First-principles data

HISS run on monoclinic HfO2 [P21/c], Cr on Hf's site, net spin 2 μB at charge +2 and 1 μB at charge +1 (remark: the same atoms are lower as another defect; such values missed their lab check) finished: vertical emission energy for radiative capture of an electron by the defect in charge state +2 = 4.61 eV
DD-r2SCAN run on alpha-quartz silicon(IV) oxide, N interstitial, net spin 0 μB at charge +1 and 1 μB at charge 0 (remark: a lower electronic state was found; such values missed their lab check) finished: vertical emission energy for radiative capture of an electron by the defect in charge state +1 = 5.05 eV, E_abs for electron photoemission to the conduction band from q = 0 (vertical) = 8.60 eV, E_em^vert (h⁺ capture, initial q = 0) = 1.98 eV, Franck-Condon photoionization energy for hole release from charge +1 = 5.53 eV
DD-r2SCAN run on Si (elemental silicon), B interstitial, net spin 1 μB at charge 0 and 0 μB at charge -1 (remark: one charge is never the lowest (negative U); such values missed their lab check) finished: vertical emission energy for radiative capture of an electron by the defect in charge state 0 = 0.12 eV, E_abs for electron photoemission to the conduction band from q = -1 (vertical) = 0.59 eV, E_em^vert (h⁺ capture, initial q = -1) = 0.56 eV, Franck-Condon photoionization energy for hole release from charge 0 = 1.03 eV
r2SCAN meta-GGA run on 4H-carborundum [P6_3mc, no. 186], Hg substituting for Si, on the hexagonal site of Si, net spin 2 μB at charge 0 and 1 μB at charge -1 (remark: such energies were too low in their lab check) finished: vertical emission energy for radiative capture of an electron by the defect in charge state 0 = 1.57 eV, E_abs for electron photoemission to the conduction band from q = -1 (vertical) = 2.06 eV, E_em^vert (h⁺ capture, initial q = -1) = 0.55 eV, Franck-Condon photoionization energy for hole release from charge 0 = 1.03 eV
DD-r2SCAN run on β-trisilicon tetranitride, Os substituting for Si, net spin 0 μB at charge -2 and 1 μB at charge -3 (remark: one charge is never the lowest (negative U); the spin is unsure; such values missed their lab check) finished: vertical emission energy for radiative capture of an electron by the defect in charge state -2 = 1.39 eV, E_abs for electron photoemission to the conduction band from q = -3 (vertical) = 3.63 eV, E_em^vert (h⁺ capture, initial q = -3) = 3.33 eV, Franck-Condon photoionization energy for hole release from charge -2 = 5.56 eV
HSE06 hybrid DFT run on InGaZnO4 [P2/m], vacancy of In, with its cations ordered, on the In site with 6 O neighbours at a mean 2.19 Å, net spin 1 μB at charge -2 and 0 μB at charge -3 (remark: such energies were too low in their lab check) finished: vertical emission energy for radiative capture of an electron by the defect in charge state -2 = 0.33 eV, E_abs for electron photoemission to the conduction band from q = -3 (vertical) = 2.45 eV, E_em^vert (h⁺ capture, initial q = -3) = 0.57 eV, Franck-Condon photoionization energy for hole release from charge -2 = 2.69 eV
DD-r2SCAN run on zinc-blende Si0.5Ge0.5, Hg substituting for Si, an ordered alloy, net spin 2 μB at charge 0 and 1 μB at charge -1 (remark: the spin is unsure; such values missed their lab check) finished: vertical emission energy for radiative capture of an electron by the defect in charge state 0 = 0.66 eV, E_abs for electron photoemission to the conduction band from q = -1 (vertical) = 0.83 eV, E_em^vert (h⁺ capture, initial q = -1) = 0.26 eV, Franck-Condon photoionization energy for hole release from charge 0 = 0.44 eV
HISS run on GaN (gallium mononitride), Cu substituting for Ga, net spin 1 μB at charge -1 and 0 μB at charge -2 (remark: such values missed their lab check) finished: vertical emission energy for radiative capture of an electron by the defect in charge state -1 = 0.26 eV, E_abs for electron photoemission to the conduction band from q = -2 (vertical) = 1.38 eV, E_em^vert (h⁺ capture, initial q = -2) = 2.68 eV, Franck-Condon photoionization energy for hole release from charge -1 = 3.79 eV